DFT results

Nb$_2$VFe (No. 123) by DFT (r2SCAN) -> intraband plasma frequency 5.82 eV, rms band velocity at the Fermi level 5.06 ×10⁵ m/s, λ × ρ$_0$ 8.04 ×10⁻¹⁶ Ω m², lowest free-carrier plasma energy 5.40 eV, ω$_p$,max 6.02 eV, ρλ product along the best axis 7.47 ×10⁻¹⁶ Ω m²